First-principles data

crystal & symmetry & functional & average volume per atom [Å3/atom] \\
\hline
ordered Ti2NiSi1.5Ge0.5 & Amm2 & MACE-MPA-0 (machine-learned potential) & 14.1 \\